| compound | theory | remark | result | measured |
|---|---|---|---|---|
| Zn on an InP(100) substrate | r2SCAN with HSE06 band edges | this method failed a lab check: a barrier's change between two contacts on one III–V crystal; this method failed a lab check: a barrier's change between two nitrides or other such compounds on Si or Ge | n-type Schottky barrier height 0.299 eV; p-type Schottky barrier height 1.04 eV | - |
| trigonal SiTe2(10-10)/monoclinic Al2O3(100) | r2SCAN+rVV10 with HSE06 band edges | this method failed a lab check: a barrier's change between two metals on one substrate | n-type Schottky barrier height 3.29 eV; p-type Schottky barrier height 3.34 eV | - |
| hexagonal Ti2AlC(0001)/rhombohedral AlF3(0001) | r2SCAN+rVV10 with HSE06 band edges | this method failed a lab check: a barrier's change between two metals on one substrate | n-type Schottky barrier height 2.08 eV; p-type Schottky barrier height 8.67 eV | - |
| Cmcm ScSi(111) on P-1 In4Sn3O12(01-1) | r2SCAN+rVV10 with HSE06 band edges | this method failed a lab check: a barrier's change between two metals on one substrate | n-type Schottky barrier height -0.779 eV; p-type Schottky barrier height 3.56 eV | - |
| face-centered cubic Al(111)/rhombohedral CaPdF6(01-12) | r2SCAN+rVV10 with HSE06 band edges | this method failed a lab check: a barrier's change between two metals on one substrate | n-type Schottky barrier height 1.10 eV; p-type Schottky barrier height 3.34 eV | - |
| cubic SrTl(110)/triclinic Te3SeO8(001) | r2SCAN+rVV10 with HSE06 band edges | this method failed a lab check: a barrier's change between two metals on one substrate | n-type Schottky barrier height 0.992 eV; p-type Schottky barrier height 2.92 eV | - |
| 3C-Ag(100)/tetragonal Bi2O2Se(101), coincidence cell 2 | r2SCAN+rVV10 with HSE06 band edges | this method failed a lab check: a barrier's change between two metals on one substrate | n-type Schottky barrier height -0.490 eV; p-type Schottky barrier height 1.44 eV | - |
| Nb2O5(100)/Au(111) interface | r2SCAN+rVV10 with HSE06 band edges | - | n-type Schottky barrier height 0.458 eV | - |
| cubic PtAl(110)/cubic SnF3(110) | r2SCAN+rVV10 with HSE06 band edges | this method failed a lab check: a barrier's change between two metals on one substrate | n-type Schottky barrier height 0.805 eV; p-type Schottky barrier height 3.17 eV | - |
| Be on a Si(110) substrate | r2SCAN with HSE06 band edges | - | n-type Schottky barrier height 0.255 eV; p-type Schottky barrier height 0.864 eV | Be on Si: Schottky barrier for electrons = 0.75 eV (lightly doped n-type, diode saturation current), Schottky barrier for holes = 0.56 eV (p-type) |
| LaOCl(001)/Ni(111) interface | r2SCAN+rVV10 with HSE06 band edges | - | n-type Schottky barrier height 1.77 eV | - |
| Pm-3m TmIn3(111) on I41/amd SrCu2O2(100) | r2SCAN+rVV10 with HSE06 band edges | this method failed a lab check: a barrier's change between two metals on one substrate; 4f levels left out | n-type Schottky barrier height 1.04 eV; p-type Schottky barrier height 2.05 eV | - |
| trigonal Ag2F(01-11)/cubic BeSe(110) | r2SCAN+rVV10 with HSE06 band edges | this method failed a lab check: a barrier's change between two metals on one substrate | n-type Schottky barrier height 1.79 eV; p-type Schottky barrier height 1.54 eV | - |
| hexagonal MnSb(10-10)/hexagonal SrIn2P2(10-10) | r2SCAN+rVV10 with HSE06 band edges | this method failed a lab check: a barrier's change between two metals on one substrate | n-type Schottky barrier height 1.29 eV; p-type Schottky barrier height -0.292 eV | - |
| body-centered cubic Ta(100)/wurtz-stannite AgCd2GaS4(100) | r2SCAN+rVV10 with HSE06 band edges | this method failed a lab check: a barrier's change between two metals on one substrate | n-type Schottky barrier height 0.518 eV; p-type Schottky barrier height 1.71 eV | - |
| Pd on a CdS(10-10) substrate | r2SCAN with HSE06 band edges | this method failed a lab check: a barrier's change between two contacts on one III–V crystal; this method failed a lab check: a barrier's change between two nitrides or other such compounds on Si or Ge | n-type Schottky barrier height 0.475 eV; p-type Schottky barrier height 1.69 eV | Pd on CdS: Schottky barrier for electrons = 0.59 eV (300 K, n-type, chemically prepared surface, capacitance-voltage) |
| quartz-structured SiO2(0001)/Sn(100) interface | r2SCAN+rVV10 with HSE06 band edges | - | n-type Schottky barrier height 2.01 eV | - |
| ML GaTe/Pd(100) interface | r2SCAN+rVV10 with HSE06 band edges | this method failed a lab check: a barrier's change between two contacts, against spectra | n-type Schottky barrier height 0.974 eV; p-type Schottky barrier height 1.15 eV | - |
| Pm-3m Ti3InN(110) on R-3m KLuS2(10-14) | r2SCAN+rVV10 with HSE06 band edges | this method failed a lab check: a barrier's change between two metals on one substrate | n-type Schottky barrier height 0.400 eV; p-type Schottky barrier height 2.88 eV | - |
| ML WSSe (Se side down)/Ni(100) interface | r2SCAN+rVV10 with HSE06 band edges | this method failed a lab check: a barrier's change between two contacts, against spectra | n-type Schottky barrier height 0.992 eV; p-type Schottky barrier height 0.938 eV | - |
| Fm-3m Ag(111) on Fm-3m TbN(100) | r2SCAN+rVV10 with HSE06 band edges | this method failed a lab check: a barrier's change between two metals on one substrate; 4f levels left out | n-type Schottky barrier height -0.186 eV; p-type Schottky barrier height 0.916 eV | - |
| HfC on an InGaP2(110) substrate | r2SCAN with HSE06 band edges | this method failed a lab check: a barrier's change between two contacts on one III–V crystal; this method failed a lab check: a barrier's change between two nitrides or other such compounds on Si or Ge | n-type Schottky barrier height 0.824 eV; p-type Schottky barrier height 0.909 eV | - |
| amorphous Ga0.8Si0.2O1.6 on GaN | r2SCAN with hybrid band edges | a learned potential made the glass; this method failed a lab check: barrier for electrons | conduction-band offset ΔEc (insulator relative to the semiconductor) 1.07 eV | - |
| body-centered cubic W(110)/cubic CuI(100) | r2SCAN+rVV10 with HSE06 band edges | this method failed a lab check: a barrier's change between two metals on one substrate | n-type Schottky barrier height 1.98 eV; p-type Schottky barrier height 0.573 eV | - |
| face-centered cubic Au(110)/distorted antiperovskite Ca3AsN(100) | r2SCAN+rVV10 with HSE06 band edges | this method failed a lab check: a barrier's change between two metals on one substrate | n-type Schottky barrier height 1.36 eV; p-type Schottky barrier height 0.274 eV | - |
| W on a BP(110) substrate | r2SCAN with HSE06 band edges | this method failed a lab check: a barrier's change between two contacts on one III–V crystal; this method failed a lab check: a barrier's change between two nitrides or other such compounds on Si or Ge | n-type Schottky barrier height 1.17 eV; p-type Schottky barrier height 0.776 eV | - |
| polar orthorhombic hafnia-structured HfO2(110)/Rh(001) interface | r2SCAN+rVV10 with HSE06 band edges | - | n-type Schottky barrier height 3.14 eV | - |
| hexagonal Zr(10-10)/columbite-type CaNb2O6(110) | r2SCAN+rVV10 with HSE06 band edges | this method failed a lab check: a barrier's change between two metals on one substrate | n-type Schottky barrier height 0.525 eV; p-type Schottky barrier height 4.76 eV | - |
| tetragonal Sr2Nb5O9(001)/cubic Th3P4(100) | r2SCAN+rVV10 with HSE06 band edges | this method failed a lab check: a barrier's change between two metals on one substrate | n-type Schottky barrier height 0.156 eV; p-type Schottky barrier height 0.391 eV | - |
| 3C-Ag(111)/cubic ZnS(110), coincidence cell 3 | r2SCAN+rVV10 with HSE06 band edges | this method failed a lab check: a barrier's change between two metals on one substrate | n-type Schottky barrier height 1.51 eV; p-type Schottky barrier height 1.89 eV | Ag on ZnS: Schottky barrier for electrons = 1.65 eV (300 K, vacuum cleaved, photoresponse) |
| ML SnSe/Cu(111) interface | r2SCAN+rVV10 with HSE06 band edges | this method failed a lab check: a barrier's change between two contacts, against spectra | n-type Schottky barrier height 0.658 eV; p-type Schottky barrier height 0.887 eV | - |
| face-centered cubic Al(111)/orthorhombic Sc2S3(001) | r2SCAN+rVV10 with HSE06 band edges | this method failed a lab check: a barrier's change between two metals on one substrate | n-type Schottky barrier height 0.249 eV; p-type Schottky barrier height 1.68 eV | - |